Calculated properties

Within GGA-PBEsol, VW2N3 (Amm2) (+6.75% shear strain between [010] and [100]) is found to have a computed energy gap of 0.0 eV.
Within GFN1-xTB (tight binding), Al5NP4 (Imm2) (uniaxially strained by +0.8% along [010]) is found to have an energy relative to the unstrained structure of 0.388 meV per atom and a uniaxial normal stress (compression negative) of 0.801 GPa.